Calculated properties

At the DLPNO-CCSD(T)/CBS//B3LYP-D4 plus ωB97M-V/SMD solvation level, the aqueous reaction H3PO4 + In(OH)2(NHInF2(H2O))(H2O) → P(O)(OH)2(OInF2(H2O)) + In(OH)2(NH2)(H2O) (undissociated molecules at 1 mol/L in pure water, no explicit solvent) (remark: checked against only a few measurements) shows a Gibbs free energy change for the reaction at 25 °C of -26.5 kJ/mol.
At the PBE0-D3(BJ)/SMD//B3LYP-D4 level, the solution-phase reaction H₂O + Ge(GeH₃)₃(OGeH₃) → GeH₄ + Ge(OH)(GeH₃)₂(OGeH₃) (solvent: water) (un-ionized molecules at 1 M in pure water, without explicit solvation) (remark: checked against only a few measurements) shows a Gibbs free energy change for the reaction at 25 °C of 0.8 kJ/mol.
According to ωB97M-V/C-PCM//B3LYP-D4, HCl(aq) + Ga(OH)₂(OGaCl₂(H₂O))(H₂O)(aq) → GaCl₃(H₂O)(aq) + Ga(OH)₃(H₂O)(aq) (un-ionized molecules at 1 M in pure water, without explicit solvation) (remark: checked against only a few measurements) has a Gibbs free energy change for the reaction at 25 °C of -7.6 kJ/mol.
According to PBE0-D3(BJ)/SMD//B3LYP-D4, the aqueous reaction S(O)2(OH)(OOH) + SiH(OH)2(SiH3) → H2SO4 + SiH(OH)2(OSiH3) (undissociated molecules at 1 mol/L in pure water, no explicit solvent) (remark: checked against only a few measurements) has a Gibbs free energy change for the reaction at 25 °C of -545.3 kJ/mol.